First-principles data

r2SCAN+rVV10 gives Cs2RbPaSe4 (P2/m) a root mean square displacement (RMSD) of Cs along the crystallographic a axis at 298 K of 0.279 angstrom, a square root of the b-axis mean-square displacement of Cs at 298 K of 0.166 angstrom, a u_rms,∥c(Cs, 298 K) of 0.266 angstrom, a root mean square displacement (RMSD) of Rb along the crystallographic a axis at 298 K of 0.116 angstrom, a square root of the b-axis mean-square displacement of Rb at 298 K of 0.139 angstrom and a u_rms,∥c(Rb, 298 K) of 0.165 angstrom.
DFT (r2SCAN) gives LaKP4O12 (P21) a root mean square displacement (RMSD) of P along the crystallographic a axis at 298 K of 0.085 angstrom, a square root of the b-axis mean-square displacement of P at 298 K of 0.084 angstrom, a u_rms,∥c(P, 298 K) of 0.087 angstrom, a root mean square displacement (RMSD) of O along the crystallographic a axis at 298 K of 0.116 angstrom, a square root of the b-axis mean-square displacement of O at 298 K of 0.116 angstrom and a u_rms,∥c(O, 298 K) of 0.124 angstrom.
DFT (r2SCAN) gives CuAlSeS (I212121) a root mean square displacement (RMSD) of Cu along the crystallographic a axis at 298 K of 0.123 angstrom, a square root of the b-axis mean-square displacement of Cu at 298 K of 0.128 angstrom, a u_rms,∥c(Cu, 298 K) of 0.125 angstrom, a root mean square displacement (RMSD) of Al along the crystallographic a axis at 298 K of 0.095 angstrom, a square root of the b-axis mean-square displacement of Al at 298 K of 0.092 angstrom and a u_rms,∥c(Al, 298 K) of 0.091 angstrom.
DFT (r2SCAN) predicts that K2SiO2N2H4 (P21/c) has a root mean square displacement (RMSD) of O along the crystallographic a axis at 298 K of 0.144 angstrom, a square root of the b-axis mean-square displacement of O at 298 K of 0.123 angstrom, a u_rms,∥c(O, 298 K) of 0.133 angstrom, a root mean square displacement (RMSD) of N along the crystallographic a axis at 298 K of 0.135 angstrom, a square root of the b-axis mean-square displacement of N at 298 K of 0.135 angstrom and a u_rms,∥c(N, 298 K) of 0.123 angstrom.